r2SCAN+rVV10 run on Y2CBr2 in R-3m finished: modulus of elasticity in shear = 24.6 GPa, E = 61.3 GPa, Poisson's ratio = 0.25, ρ = 4.92 g/cm^3, inverse volume compressibility = 33.8 GPa, AU = 4.1
r2SCAN+U run on angelellite (Fe4O3(AsO4)2) finished: modulus of elasticity in shear = 65.8 GPa, E = 169 GPa, Poisson's ratio = 0.29, ρ = 4.77 g/cm^3, inverse volume compressibility = 128 GPa, AU = 0.33; vs measured: density = 4.867 g/cm³ (angelellite)
r²SCAN run on BaCuZn in P-6m2 finished: modulus of elasticity in shear = 8.2 GPa, E = 22.8 GPa, Poisson's ratio = 0.39, ρ = 5.59 g/cm^3, inverse volume compressibility = 35.3 GPa, AU = 0.46
r²SCAN run on LaAgIn2 in Cmcm finished: modulus of elasticity in shear = 31.2 GPa, E = 80.6 GPa, Poisson's ratio = 0.29, ρ = 7.86 g/cm^3, inverse volume compressibility = 64.4 GPa, AU = 0.70
r²SCAN run on Ti3CrAl2 in Cmmm finished: modulus of elasticity in shear = 67.1 GPa, E = 173 GPa, Poisson's ratio = 0.29, ρ = 4.54 g/cm^3, inverse volume compressibility = 139 GPa, AU = 1.3
r²SCAN run on PtCu in P4/mmm finished: modulus of elasticity in shear = 64.4 GPa, E = 176 GPa, Poisson's ratio = 0.36, ρ = 15.9 g/cm^3, inverse volume compressibility = 213 GPa, AU = 0.92; vs measured: PtCu (rhombohedral mineral, R-3m): density = 15.63 g/cm³ (calculated from X-ray cell)
r²SCAN run on Hg2ZnS3 in Cmc2_1 finished: modulus of elasticity in shear = 20.2 GPa, E = 54.9 GPa, Poisson's ratio = 0.36, ρ = 6.59 g/cm^3, inverse volume compressibility = 64.4 GPa, AU = 0.27
r2SCAN+rVV10 run on C10H8F3LiN4O in P-1 finished: modulus of elasticity in shear = 5.6 GPa, E = 15.0 GPa, Poisson's ratio = 0.33, ρ = 1.60 g/cm^3, inverse volume compressibility = 13.4 GPa, AU = 4.9
r²SCAN run on Ba2Cu(PO4)2 in C2/m finished: modulus of elasticity in shear = 27.0 GPa, E = 71.5 GPa, Poisson's ratio = 0.32, ρ = 4.21 g/cm^3, inverse volume compressibility = 65.7 GPa, AU = 1.6
r2SCAN+rVV10 run on CH3NdO7S in P4_1 finished: modulus of elasticity in shear = 26.9 GPa, E = 67.5 GPa, Poisson's ratio = 0.26, ρ = 3.68 g/cm^3, inverse volume compressibility = 45.6 GPa, AU = 1.2
r2SCAN+U run on yttrium iron garnet (YIG) finished: modulus of elasticity in shear = 76.5 GPa, E = 199 GPa, Poisson's ratio = 0.30, ρ = 5.15 g/cm^3, inverse volume compressibility = 165 GPa, AU = 0.00; vs measured: shear modulus = 78.33 GPa (garnet, cubic, 293 K, Hill average of single-crystal constants, ultrasonic pulse), Young's modulus = 200 GPa (garnet), Poisson's ratio = 0.295 (garnet, 298 K, Hill average of single-crystal stiffnesses), density = 5.17 g/cm³ (ceramic, X-ray density, X-ray diffraction), bulk modulus = 161.5 GPa (garnet, single crystal, 296 K, from single-crystal stiffnesses)
r²SCAN run on VNi2Al3 in P4/mmm finished: modulus of elasticity in shear = 86.5 GPa, E = 216 GPa, Poisson's ratio = 0.25, ρ = 5.43 g/cm^3, inverse volume compressibility = 144 GPa, AU = 1.2
r²SCAN run on Pd2Pt5Zn in I4/mmm finished: modulus of elasticity in shear = 72.3 GPa, E = 196 GPa, Poisson's ratio = 0.36, ρ = 17.5 g/cm^3, inverse volume compressibility = 231 GPa, AU = 0.58
r²SCAN run on Rh4CuGe2 in R-3m finished: modulus of elasticity in shear = 79.3 GPa, E = 211 GPa, Poisson's ratio = 0.33, ρ = 10.4 g/cm^3, inverse volume compressibility = 210 GPa, AU = 0.03
r²SCAN run on LaRuC2 in Amm2 finished: modulus of elasticity in shear = 46.3 GPa, E = 126 GPa, Poisson's ratio = 0.36, ρ = 7.20 g/cm^3, inverse volume compressibility = 146 GPa, AU = 2.4
r²SCAN run on ZrTiSbAs in P-6m2 finished: modulus of elasticity in shear = 65.2 GPa, E = 164 GPa, Poisson's ratio = 0.26, ρ = 6.72 g/cm^3, inverse volume compressibility = 112 GPa, AU = 0.89